Calculated properties

Compound & Space group & measured & Method & Theoretical band-gap energy [eV] \\
\hline
NaZnAlN2 & P42/m & - & r2SCANh & 3.2 \\
CsLa$_{3}$O$_{4}$F$_{2}$ & P-3m1, No. 164 & - & hybrid DFT (HSE06) & 4.6 \\
Ba2ReTcO6 & P4/mmm & - & DFT (r2SCAN) & 0.8 \\
B$_{8}$Se$_{12}$S$_{3}$I$_{6}$ & P6$_{3}$/m, No. 176 & - & hybrid DFT (HSE06) & 2.1 \\
Li$_{2}$BO$_{2}$ & C2/m, No. 12 & - & hybrid DFT (HSE06) & 4.0 \\
calcite-type cadmium carbonate & - & - & DD-r2SCANH with spin-orbit coupling & 6.6 \\
ZnMnFeF6 & C2/m & - & DFT-PBE & 0.5 \\
Be$_{2}$PtS$_{3}$ & P-4m2, No. 115 & - & hybrid DFT (HSE06) & 2.4 \\
LiMg2Pt & Fm-3m & - & DFT-PBE & 0.0 \\
KLu$_{3}$O$_{5}$ & Pmn2$_{1}$, No. 31 & - & r2SCANh & 5.3 \\
Fe$_{2}$AlSi & Fm-3m, No. 225 & - & DFT (r2SCAN) & 0.0 \\
YBCS & Immm, No. 71 & - & DFT (r2SCAN) & 0.0 \\
LaSbTe & P4/nmm, No. 129 & - & r2SCAN+rVV10 & 0.0 \\
ScUO$_{4}$ & Ibam, No. 72 & - & hybrid DFT (HSE06) & 3.0 \\
Cu$_{3}$Mo$_{2}$O$_{8}$(OH)$_{2}$ & P-1, No. 2 & - & DFT (r2SCAN) & 1.3 \\
CsCuC$_{2}$ & P4$_{2}$/mmc, No. 131 & - & hybrid DFT (HSE06) & 2.8 \\
ZrRe4Si2 & Cmmm & - & DFT (r2SCAN) & 0.0 \\
LiCuHgBr$_{4}$ & I-4, No. 82 & - & hybrid DFT (HSE06) & 2.1 \\
BaBe2P2 & I4/mmm & - & DFT (r2SCAN) & 0.5 \\
CsMnAu$_{4}$Ga$_{3}$ & P1, No. 1 & - & DFT (r2SCAN) & 0.0 \\
Sr$_{3}$SnSe$_{4}$ & R3m, No. 160 & - & DD-RSH-CAM with spin-orbit coupling & 1.3 \\
KTaS$_{3}$ & Cc, No. 9 & - & hybrid DFT (HSE06) & 1.8 \\
NbNi$_{2}$ZnSb$_{2}$ & I-42d, No. 122 & - & DFT (r2SCAN) & 0.0 \\
HfSiO4 & I41/amd & HfSiO4 (amorphous): band gap 6.0 eV & hybrid DFT (HSE06) & 7.2 \\